First-principles data

| formula | space group | case | lab value | theory | remark | electron work function [eV] |
|---|---|---|---|---|---|---|
| SrIrCoB2 (100) | #119 | 3.7 Å film | - | DFT-PBEsol | doubtful | 4.72 |
| HfPtSi2 (010) | #31 | 17.1 Å film | - | DFT-r2SCAN | - | 3.82 |
| CeTiGe (100) | #139 | 6.0 Å film | - | DFT-PBEsol | - | 3.38 |
| Y3ScAg2 (101) | #123 | 17.0 Å film | - | r²SCAN+D3(BJ)-ATM | - | 3.42 |
| InAu2Sb (100) | #59 | 6.5 Å film | - | DFT (LDA) | - | 4.70 |
| Au6Ag2In (001) | #12 | 8.2 Å film | - | DFT (LDA) | - | 5.30 |
| Nb2CuC MAX phase (11-20) | - | 4.7 Å film | - | N12 | - | 3.30 |
| V2Ru | - | (0001) slab, about 13 Å thick ({111} on the underlying cubic axes) | - | DFT (LDA) | - | 3.73 |
| CoSn4 (110) | #142 | 6.5 Å film | - | DFT-HSE06 | - | 4.36 |
| ScZrIn | P63/mmc | (10-10) surface, 13.0 Å film | - | DFT-HSE06 | - | 3.57 |
| AgF | P63/mmc | (10-10) surface, 10.6 Å film | - | r²SCAN+SOC | doubtful | 5.30 |
| Hf3NbC2Si2 (11-20) | #156 | 6.4 Å film | - | DFT-r2SCAN | - | 3.35 |
| MnRh5In4 (101) | #123 | 6.2 Å film | - | DFT-HSE06 | - | 3.79 |
| BaMg2AuZn | I4mm | (100) surface, 9.0 Å film | - | PBEsol+D3(BJ) | - | 3.17 |
| palladium (0001) | #166 | 13.6 Å film | Pd (Fm-3m): work function = 5.1 eV (approximate value, as contact metal) | HSEsol | - | 5.54 |
| SrMgZn2Ge2 (11-20) | #164 | 4.3 Å film | - | r²SCAN+SOC | - | 3.92 |